First-principles data

Q: What does transition-state theory on rev-vdW-DF2//r²SCAN+rVV10 give for the reaction [C4H7O2]* + MoCl5 → Cl* + [C4H7O2]MoCl4 at a full inhibitor layer of butanoic acid (bound by nPrCOOH + OH* → C4H7O2* + H2O; 3.4 per nm²) on amorphous SiO2 with 4.1 OH per 100 Å² of surface (1.45 nm² cell, gas at 10 Pa) (remark: not checked against measurements; one patch of a glass that a learned potential made; the separated products may be too high; the slab has a lower form; with estimated vibrations)?
A: The Arrhenius-form activation energy for release of the gaseous product from the surface at 400 °C is 0.90 eV and the log10 of the rate coefficient for desorption of the gaseous product in s⁻¹ at 400 °C is 12.6.